CdZn3S3Te (Cm), (0 1 0) surface, film thickness 9.9 Å
functional: DFT-PBEsol
surface energy: 0.21 J/m2

TiCoNiZn (F-43m), (1 1 0) surface, film thickness 8.1 Å
functional: DFT-PBEsol
density of states within about 0.2 eV of the Fermi energy: 0.702 states/eV per atom